First-principles data

When the orthorhombic titanium monosilicide (210)/tetragonal Ca2ZnN2(001) interface is calculated with r2SCAN+rVV10 with HSE06 band edges (remark: this method failed a lab check: a barrier's change between two metals on one substrate), the barrier height Φ_Bn is 0.24 eV and the barrier height Φ_Bp is 1.35 eV.
When Fm-3m CoSi2(110) on P6/mmm Li3N(10-10) is calculated with r2SCAN+rVV10 with HSE06 band edges (remark: this method failed a lab check: a barrier's change between two metals on one substrate), the barrier height Φ_Bn is 1.49 eV and the barrier height Φ_Bp is 0.51 eV.